gaseous HfCp2, name: bis(cyclopentadienyl)hafnium / PBE0-D3(BJ)//ωB97X-D3(BJ) (remark: the singlet is spin-contaminated, so the true gap is probably about twice this; a ground state's spin is unsure) / triplet-to-singlet electronic energy change: 0.10 eV